Computed values

the gas-phase dissociative ionization e⁻ + P(NEtMe)2(OH) → P(NEtMe)2⁺ + OH + 2 e⁻ was studied in r²SCAN-D4//ωB97X-D3(BJ) (remark: not checked against measurements), where its thermochemical onset at 0 K equals 9.32 eV. An O atom (bonded to 3 Zn; 3.28 Å from the defect) at interstitial H (charge +1; as a hydroxyl; nearest metals Ga at 2.4 Å, Zn at 2.4 Å, Zn at 2.5 Å, Ga at 2.6 Å and Zn at 2.7 Å) in amorphous Ga-Zn-O with Ga:Zn = 1:5 was studied in r²SCAN (remark: not checked against measurements; a learned potential made the glass; without the cell's charged background, about 0.2 eV higher per unit of positive charge; with the core hole its sign may differ), where its O 1s XPS binding energy shift (initial-state approximation) referenced to the mean of all O sites in the defect-free film equals -0.59 eV and its O 1s BE shift (initial state only, same atom, defective minus pristine) equals -0.11 eV. Within RPBE on r²SCAN geometries, Sn migration by the interstitial mechanism in TaN (P-62m) (remark: not checked against measurements; may not be converged with the cell's size) is found to have a formation energy of the highest transition state for Sn migration, referenced to bulk Sn of 14.24 eV. Within r²SCAN, I migration by the interstitial mechanism in TiC (Fm-3m) (at rest I takes a site of C and pushes that atom out, at the highest saddle for diffusion in three dimensions, I next to 4 Ti and 4 C, host Ti/C displaced off the lattice sites) is found to have a lower I vibrational frequency ħω normal to the jump path in a rigid host lattice of 21 meV and a higher vibrational energy ħω of I perpendicular to the migration path (host atoms fixed) of 43 meV. Sr-site C in ferroelectric strontium bismuth tantalate (atoms exchanged with reservoirs of the pure elements) was studied in rev-vdW-DF2 with HSE06 band edges (remark: not checked against measurements), where its formation energy with the Fermi level at midgap equals 6.07 eV and its preferred defect charge q with the electron chemical potential at mid-gap equals 2 e. the vapor-phase conversion of TaBr₅ to Ta((CH₃)₃CNH)Br₄ by protonolysis with (CH₃)₃CNH₂ (byproduct HBr) was studied in PW6B95-D3(BJ)//ωB97X-D3(BJ) (remark: the same calculation in ωB97M-V missed its lab check on activation energies), where its H(TS) − H(separated reactants) at 298 K on the singlet (S = 0) surface equals 30.7 kJ mol⁻¹. Ba-site Sr in tetragonal barium titanate was studied in r²SCAN (remark: the perfect host is probably unstable at 0 K), where its Q_Bader(Sr), q = 0 equals 1.64 e. Within r²SCAN+rVV10, a loss peak (mostly the O-H stretch of hydrogen-bonded OH bonded to Si) in the infrared difference spectrum (after less before, reacting groups only, field normal to the surface, 20 cm-1 line width) of the step O-H* + O-Ru(C5H5)* → (O)2Ru* + CpH (earlier: RuCp2 binds at O-H and loses Cp as CpH) on SiO₂ (amorphous, surface OH: 4.1 nm⁻²) (simulation cell of 1.5 nm²) (remark: not checked against measurements; one small patch, and a learned potential made the glass; the product may have lower forms) is found to have a lost infrared intensity, normalised to one cell and quoted for a single line of matching height of 9.4 km/mol. the aqueous cleavage of the Si-C bond of Si(OSiH3)(OH)2-CH3 (a cluster model of a low-k organosilicate) by NH2O⁻ (3 further explicit waters, etchant at 1 mol/L, associative path) was studied in B3LYP-D4/C-PCM (remark: this method missed its lab check; B3LYP-D4 and ωB97M-V disagree, so the saddle may be misplaced), where its free-energy increase ΔG at 25 °C between the two states identified by ωB97M-V as setting the barrier equals 179.1 kJ mol⁻¹. Within r²SCAN+rVV10, a freestanding (100)-oriented ZrO₂ thin film 6 cation layers thick, cut from the ferroelectric orthorhombic Pca2_1 phase (P ∥ c, bare 1×2 slab cell, 1 Al-for-Zr substitution(s) and 1 H interstitial(s) per 51 Å², dopants in the top cation layer) (remark: not checked against measurements; the doped film is only metastable) is found to have an average change in bond vectors upon doping, cation layer 1 counted from the surface near the dopants of 0.38 Å, an average change in bond vectors upon doping, cation layer 2 counted from the surface near the dopants of 0.20 Å, an average change in bond vectors upon doping, cation layer 3 counted from the surface near the dopants of 0.08 Å, an average change in bond vectors upon doping, cation layer 4 counted from the surface near the dopants of 0.04 Å, an average change in bond vectors upon doping, cation layer 5 counted from the surface near the dopants of 0.02 Å and an average change in bond vectors upon doping, cation layer 6 counted from the surface near the dopants of 0.02 Å. Zn-site W in Zn₇MgSe₈ (F4̄3m, no. 216) (chemically ordered alloy, 4b position with a first shell of 4 Se at a mean radius of 2.47 Å, growth most favourable to this defect, μ − μ_element = 0 eV for W and -0.79 eV for Zn) was studied in r²SCAN with HSE06 band edges (remark: not checked against measurements), where its formation energy E_f of the defect with charge +2 for a Fermi level at the top of the valence band equals 0.75 eV, its formation energy E_f of the defect with charge +1 for a Fermi level at the top of the valence band equals 2.13 eV, its formation energy E_f of the defect with charge 0 for a Fermi level at the top of the valence band equals 4.14 eV, its formation energy E_f of the defect with charge -1 for a Fermi level at the top of the valence band equals 7.12 eV and its formation energy with the Fermi level at midgap equals 3.25 eV. carbon-doped AlAs (F-43m) with a dopant concentration of 6.8×10²⁰ atoms/cm³ (3.12% of the arsenic replaced) (neutral dopants arranged periodically, fixed undoped r2SCAN cell, without spin-orbit interaction) was studied in r²SCAN (remark: the same calculation in HSE06 missed its lab check), where its hole optical mass from rigid-band filling of the pure host to the same carrier concentration equals 0.552 m0 and its bare plasma frequency ωp of the pristine host under rigid-band p-type doping to the same carrier density equals 1.31 eV. Within HSE06 (partly with r²SCAN force constants) + T-matrix and Boltzmann transport, the Ar interstitial in diamond (carbon) (uncharged defects, concentration 1×10^20 cm^-3) (remark: the same calculation in r2SCAN missed its lab check; from a small supercell, whose images affect the defect strongly) is found to have a lattice thermal conductivity κL at 300 K with the defect modeled as a massless force-constant perturbation of 1030 W m-1 K-1. Ti-site Co in tetragonal strontium titanate (net charge +1, spin quantum number 1, approx. C1 local symmetry) was studied in DD-PBE0 on HSE06 geometries (remark: a lower, rearranged state exists; some of the distortion may be the host's own), where its total spin-up minus spin-down population of the Co atoms equals 1.55 electrons, its total spin-up minus spin-down population of the O atoms equals 0.45 electrons, its total spin-up minus spin-down population of the Sr atoms equals 0.02 electrons and its total spin-up minus spin-down population of the Ti atoms equals -0.01 electrons. An O atom (neighbours Ga at 1.98 Å (which has 5 O), In at 2.03 Å (4 O), In at 2.16 Å (5 O); 2.78 Å from the defect) at an O vacancy (charge +2; the missing O was bonded to 1 In and 2 Ga; nearest metals In at 2.4 Å, Ga at 2.9 Å, In at 3.3 Å, Ga at 3.4 Å and Ga at 3.5 Å) in amorphous In-Ga-O with In:Ga = 1:1 was studied in r²SCAN (remark: such values missed their lab check; a learned potential made the glass; includes a lasting rearrangement of the glass), where its nuclear quadrupole coupling constant C_Q of ¹⁷O equals 5.92 MHz and its EFG asymmetry parameter η equals 0.56. Within DD-PBE0 on r²SCAN geometries, an extra Ir atom in amorphous HfAl2O5 (charge 0, mean over cells' lowest sites) (remark: not checked against measurements; a learned potential made the glass; the glass settled further in some cells) is found to have a solution energy relative to a free iridium atom of -2.49 eV. The reaction HCl(g) → Cl(surface) + 1/2 H2(g) on Cl/Ir(100) with 13.6 Cl atoms nm⁻² adsorbed on the originally clean surface (cell area 1.18 nm²) was studied in rev-vdW-DF2//r²SCAN+rVV10 (remark: r2SCAN+rVV10 missed its lab check; a rebuilt layer, which a real surface needn't reach), where its ΔEr averaged over coverage from 0 to this value equals -0.52 eV. the reaction [Ni(C₆H₅N₃)(H₂O)₅]²⁺ + C₆H₅N₃ ⇌ [Ni(C₆H₅N₃)₂(H₂O)₄]²⁺ + H₂O in aqueous solution (ligand, in any protonation state: benzotriazole) was studied in PBE0-D3(BJ)/SMD//B3LYP-D4 with 12 explicit outer waters (remark: the same calculation in ωB97M-V/SMD missed its lab check; the method's mean absolute error on like measurements is 3.3 log units), where its log K for binding at 25 °C equals 2.2. Within DD-r²SCAN, O-site P in monoclinic gallium oxide (O site, CN = 3 (Ga), d_avg = 1.91 Å, M = 1 μB (q = +2), 0 μB (q = +1), metastable at q = +1) (remark: one charge is never the lowest (negative U)) is found to have a (+1/+2) CTL above the VBM of 2.88 eV and a (+1/+2) CTL below the CBM of 2.66 eV. Within DD-r²SCAN, Hf-site Sb in HfZrO₄ (HZO) (Pc, no. 7) (overall spin moment 0 μB when the defect charge is -3, 1 μB when it is -4, metastable arrangement when it is -4) (remark: one charge is never the lowest (negative U); the same atoms are lower as another defect; the host itself traps this carrier about as well) is found to have a (-4/-3) CTL above the VBM of 5.92 eV and a (-4/-3) CTL below the CBM of 0.41 eV. the breaking of the Ge-O bond in a cluster model of GeO, Ge(OH)-OGeOH, on reaction with F⁻ in the aqueous phase (with 3 extra explicit water molecules and 1 M etchant, via an associative route) was studied in LC-ωPBE-D3(BJ)/SMD//B3LYP-D4 (remark: this method missed its lab check; no saddle was found, so a constrained structure stands in for it; in ωB97M-V/SMD it lies below a neighboring minimum, so is no barrier from that side), where its free energy of the Ge–O bond-forming transition state TS1 relative to the isolated reactants at 25 °C equals 25.0 kJ mol⁻¹. Within ωB97M-V with measured sublimation enthalpies and rev-vdW-DF2's formation energy of the solid, the reaction 3 Al(C2H5)3(g) + 2 NiCp(NO)(g) → Ni2Al3(s) + 2 CH2CHCHCH2(g) + 6 C2H4(g) + 3 C2H6(g) + 2 CO(g) + 1/2 H2(g) + N2(g) (remark: this method missed its lab check) is found to have a ΔH_298K for the reaction of -5.57 eV. Within r²SCAN+rVV10, an orthorhombic (Pca2_1) Hf₀.₅Zr₀.₅O₂(001) ferroelectric capacitor with O-terminated IrO₂(100) electrodes at zero bias (8 cation planes thick, ordered alloy, rutile IrO2 strained to fit the film, abrupt single-domain model, polarization counted from cubic fluorite, with 1/2 N added for each outermost cation at its top interface) (remark: not checked against measurements; an electrode reconstructed) is found to have a change in mean electron barrier of both interfaces on polarization reversal (Pup − P_down) of 0.85 eV, an energy asymmetry between the polar states, E(Pup) − E(P_down) of -0.17 J m-2 and a top-electrode voltage at which both polarization states are equally stable (to first order) of 0.21 V. the reaction SiH3CH3* → SiH2CH3* + H* on Si-terminated PtSi(011) (axes b < a < c) precovered with 5.1 F per nm² (1.58 nm² cell) was studied in rev-vdW-DF2 (remark: not checked against measurements; it may split as it lands), where its reaction energy for separately adsorbed reactants and products equals 0.02 eV. Within harmonic transition-state theory on RPBE//rev-vdW-DF2, the reaction Mo(CH2CHCH2)Cp(CO)2* + O* → Mo(CH2CHCH2)(CO)2* + cyclo[CH(O)CHCHCHCH]* on Mo(110) precovered with 4.6 O per nm² (A = 1.75 nm²) (remark: the barrier may be too low, as DFT didn't follow the whole path; DFT didn't follow the whole path; may be too fast, as any rise to the separated fragments isn't counted) is found to have a log10 of the forward rate constant in s⁻¹ at 200 °C, per site at unit coverages of -26.2, a log10 of the forward rate constant in s⁻¹ at 300 °C, per site at unit coverages of -19.4 and a log10 of the forward rate constant in s⁻¹ at 400 °C, per site at unit coverages of -14.6. An O atom (bonded to 2 Ga and 1 Zn; 3.33 Å from the defect) at interstitial H (charge +1; as a hydroxyl; nearest metals Zn at 2.3 Å, Ga at 2.6 Å, In at 2.6 Å, In at 2.7 Å and Ga at 2.9 Å) in In-Ga-Zn oxide (amorphous, 2:3:1 metal atomic ratio) was studied in HSE06 on r²SCAN geometries (remark: such values missed their lab check; a learned potential made the glass), where its nuclear quadrupole coupling constant C_Q of ¹⁷O equals 4.95 MHz. Within PBEsol ΔSCF on r²SCAN+rVV10 geometries, a Ga atom (bonded to 3 C, and to O of the surface) of intact adsorbed GaMe3 on amorphous Si2N2O with 1.7 NH2, 3.4 OH and 3.4 NH per nm² (coverage 0.85 per nm²) (remark: its lab check passed, but had no case like this; one small patch, and a learned potential made the glass; the surface is metastable, as it has a lower form; its calibration, in a metal, may not carry over) is found to have a Ga 2p3/2 core-level binding energy (CLBE, from the surface's pre-adsorption vacuum level, aligned to one measured peak) of 1121.15 eV. Within HSE06 ΔSCF on r²SCAN+rVV10 geometries, an Al atom (bonded to 3 C, and to O of the surface) of intact adsorbed AlMe3 on clean m-HfO₂(001) (coverage 0.95 × 10¹⁴ cm⁻²) (remark: not checked against measurements; the surface is metastable, as it has a lower form; at best metastable, as a reacted form is lower) is found to have an Al 2p3/2 BE shift from Al bound to 3 C in gas-phase TMA of -1.13 eV. Site-exchange disorder in Ni₃Al (trinickel aluminide) (Pm3̄m, no. 221) (degree of long-range order 0.00 on a scale from 0 (random) to 1 (ordered), ferromagnetic initial guess) was studied in r²SCAN on PBEsol geometries (remark: any ferromagnetism of this host is weak, and may not be real; this functional tends to overestimate metals' moments), where its mean absolute value of the on-site magnetic moments mi equals 0.21 Bohr magnetons and its largest absolute magnetic moment on any atom equals 0.71 Bohr magnetons. Within r²SCAN+rVV10, the band of the O-H stretch of hydrogen-bonded OH bonded to two Al (one mode per cell) at the reacting site after the step O-H* + O-Hf(OH)3* → (O)2Hf(OH)2* + H2O (earlier: HfCl4 binds at O-H and loses Cl as HCl, then H2O replaces the grafted group's Cl with OH, releasing HCl (three times)) on hydroxylated α-Al2O3(0001), with 15.3 bridging OH per nm² (1.4 nm² cell) (remark: not checked against measurements; the product may have lower forms) is found to have an out-of-plane IR intensity per cell of 0.0 km/mol. the reaction Ti(CH3)2Cp2(g) + 2 SiH3CH3(g) → TiSi2(s) + 14/3 CH3CCH(g) + 14/3 H2(g) was studied in ωB97M-V with measured sublimation enthalpies and rev-vdW-DF2's formation energy of the solid (remark: this method missed its lab check), where its ΔH_298K for the reaction equals 7.43 eV. a single Ti adatom on the W(100) surface was studied in transition-state theory on PBEsol with r²SCAN+rVV10's prefactor (remark: the same calculation in r2SCAN+rVV10 missed its lab check on barriers), where its hop frequency per pathway in the easiest direction at 25 °C equals 5.5e-07 s⁻¹, its hop frequency per pathway in the easiest direction at 100 °C equals 0.0037 s⁻¹, its hop frequency per pathway in the easiest direction at 250 °C equals 84 s⁻¹ and its hop frequency per pathway in the easiest direction at 400 °C equals 22000 s⁻¹.